1. Ba3Lu4O9 (R3): r²SCAN formation energy -3.49 eV/atom
2. Li7N2F (Cmmm): r²SCAN formation energy -0.83 eV/atom